Computed values

| compound | symmetry | case | theory | remark | result |
|---|---|---|---|---|---|
| ditungsten nitride | I4_1/amd, No. 141 | randomly distributed substitutional Al on W sites, 12.0 per 100 lattice sites, or 18% of the W sites | r2SCAN on PBEsol geometries | - | rough share of the projected density of states at the Fermi level (on W) 91 %; rough share of the projected density of states at the Fermi level (on N) 8 %; rough share of the projected density of states at the Fermi level (on Al) 1 % |
| titanium disilicide | Fddd, No. 70 | randomly distributed substitutional Si on Ti sites, 2.9 per 100 lattice sites, or 9% of the Ti sites | r2SCAN on PBEsol geometries | - | rough share of the projected density of states at the Fermi level (on Ti) 77 %; rough share of the projected density of states at the Fermi level (on Si) 23 % |
| zirconium nitride | Fm-3m, No. 225 | randomly distributed substitutional O on N sites, 5.8 per 100 lattice sites, or 12% of the N sites | r2SCAN on PBEsol geometries | - | rough share of the projected density of states at the Fermi level (on Zr) 83 %; rough share of the projected density of states at the Fermi level (on N) 15 %; rough share of the projected density of states at the Fermi level (on O) 2 % |
| aluminum | Fm-3m, No. 225 | randomly distributed substitutional Si on Al sites, 2.9 per 100 lattice sites | r2SCAN on PBEsol geometries | - | rough share of the projected density of states at the Fermi level (on Al) 95 %; rough share of the projected density of states at the Fermi level (on Si) 5 % |
| nickel monosilicide | Pnma, No. 62 | randomly distributed substitutional Ni on Si sites, 6.2 per 100 lattice sites, or 12% of the Si sites | r2SCAN on PBEsol geometries | many defects may have changed form on relaxing; a cell changed shape, which a film might not allow; not fully relaxed | rough share of the projected density of states at the Fermi level (on Ni) 89 %; rough share of the projected density of states at the Fermi level (on Si) 11 % |
| CoSi | P213 | randomly placed Si vacancies, 12.0 per 100 lattice sites, or 24% of the Si sites, begun with parallel moments | PBEsol | - | rough share of the projected density of states at the Fermi level (on Co) 97 %; rough share of the projected density of states at the Fermi level (on Si) 3 % |
| tantalum nitride | Fm-3m, No. 225 | randomly distributed substitutional H on N sites, 5.8 per 100 lattice sites, or 12% of the N sites | r2SCAN on PBEsol geometries | the perfect host distorts too | rough share of the projected density of states at the Fermi level (on Ta) 88 %; rough share of the projected density of states at the Fermi level (on N) 12 %; rough share of the projected density of states at the Fermi level (on H) 0.0 % |
| scandium trialuminide | Pm-3m, No. 221 | site-exchange disorder, long-range order parameter 0.74, where 1 is ordered and 0 random | r2SCAN on PBEsol geometries | - | rough share of the projected density of states at the Fermi level (on Sc) 73 %; rough share of the projected density of states at the Fermi level (on Al) 27 % |